bond-breaking step that turns adsorbed CHNH into adsorbed HCN plus hydrogen adatom on Si/Ti-terminated Ti5Si3(0001) by harmonic transition-state theory on optB88-vdW//rev-vdW-DF2 (remark: the same calculation in rev-vdW-DF2 missed its lab check on barriers; the program warned about an electronic state) -> log10 k_f(200 °C) in s⁻¹ 6.2, log10 k_f(300 °C) in s⁻¹ 7.5, log10 k_f(400 °C) in s⁻¹ 8.3
CH2NH2(a) → CHNH2(a) + H(a) on the Al-terminated (100) face of RuAl by harmonic transition-state theory on optB88-vdW//rev-vdW-DF2 (remark: the same calculation in rev-vdW-DF2 missed its lab check on barriers) -> log10 k_f(200 °C) in s⁻¹ -2.4, log10 k_f(300 °C) in s⁻¹ 0.4, log10 k_f(400 °C) in s⁻¹ 2.4, lg(k_rev/s⁻¹) at 300 °C, site-normalised, unit coverages 9.2
reaction CH3* → CH2* + H* on Al-terminated θ-CuAl2(001) precovered with 4.1 CH3 per nm², 1.46 nm² of surface per periodic cell by harmonic transition-state theory on optB88-vdW//rev-vdW-DF2 (remark: the same calculation in rev-vdW-DF2 missed its lab check on clean surfaces' barriers; the surface itself rearranges) -> log10 k_f(200 °C) in s⁻¹ -2.1, log10 k_f(300 °C) in s⁻¹ 0.5, log10 k_f(400 °C) in s⁻¹ 2.3, lg(k_rev/s⁻¹) at 300 °C, site-normalised, unit coverages -1.5
SiBr2I* dissociation into SiBrI* and Br* on the Si-terminated C49-TiSi2(021) surface (a < c < b) by harmonic transition-state theory on optB88-vdW//rev-vdW-DF2 (remark: the same calculation in rev-vdW-DF2 missed its lab check on barriers; the surface itself rearranges; a bond is so stretched that an adsorbate may be little more than its pieces; the barrier may be far too high, as the path may not begin at the reactant's lowest pose) -> log10 k_f(200 °C) in s⁻¹ 6.9, log10 k_f(300 °C) in s⁻¹ 8.0, log10 k_f(400 °C) in s⁻¹ 8.8